First-principles data

formula & case & functional & mean Bader charge of Zr [e] & mean Bader charge of O [e] \\
\hline
orthorhombic Pca2₁ ZrO2 & +3% biaxial strain relative to the polar phase's (011) plane, lowest-energy orientation for this phase & r2SCAN+rVV10 & 2.69 & -1.34 \\